| Compound | System | Method | Remark | Adsorption energy (negative if bound) [eV] |
|---|---|---|---|---|
| HBr adsorbed on the α-cristobalite SiO₂ (101) surface with 2.4 OSiMe3 nm⁻² and 2.4 OH nm⁻² | non-dissociative adsorption, θ = 0.61 nm⁻² | RPA+rSE@PBEsol//r²SCAN+rVV10 | not checked against measurements; one of several forms of this termination | -0.38 |